First-principles data

formula & symmetry & case & method & result & experiment \\
\hline
RuNi₂Pt₂Pd & No. 123 & - & WC & density of electronic states g(E) within roughly 0.2 eV on either side of the Fermi level 1.532 states/eV per atom; spin polarization near the Fermi level -37.23 %; largest local magnetic moment (spin contribution) 0.547 μ_B & - \\
Mg₃IrO₆ & No. 148 & biaxial ε∥ = +2%, (0001) plane & r²SCAN & real refractive index (589 nm) 1.579; real refractive index (193 nm) 2.067 & - \\
ZnAlGaSe₂Te₂ & No. 5 & - & HSE & calculated bandgap energy 2.18 eV & - \\
C₁₀H₄F₂O₂Se & No. 62 & - & r2SCANh & calculated bandgap energy 4.09 eV & - \\
GeO₂ & No. 14 & in the TiO₂ lattice & rev-vdW-DF2 & calculated bandgap energy 1.25 eV & unstrained GeO2 (rutile, P42/mnm): band gap 4.68 eV \\
InSbF₆ & No. 12 & +3% strain along [100], no Poisson relaxation & HSE & avg. NN distance rNN 2.102 Å; d_min(In–first shell) 2.086 Å; longest In bond length in the first coordination shell 2.102 Å & - \\
IrCr₂SbO₈ & No. 65 & - & MACE-MPA-0 (machine-learned potential) & bulk elastic modulus 198 GPa & - \\
Cd4SnS3Se2 & I4/mmm & at 1 GPa & DFT-LDA & density of electronic states g(E) within roughly 0.2 eV on either side of the Fermi level 0.144 states/eV per atom & - \\
BaFeSbO₆ & No. 149 & in the BaRuSbO₆ lattice & HSE & calculated bandgap energy 2.11 eV & - \\
ZrW₂TaSi₄ & No. 12 & - & GGA-PBEsol & average nearest-neighbor distance at the 4-coordinate Ta site 2.614 Å & - \\
MgSc₂N & No. 194 & - & MVS & density of electronic states g(E) within roughly 0.2 eV on either side of the Fermi level 0.878 states/eV per atom & - \\
HgCoC₄N₄Se₄ & No. 82 & biaxial ε∥ = +1.6%, (001) plane & HSE & calculated bandgap energy 3.19 eV & - \\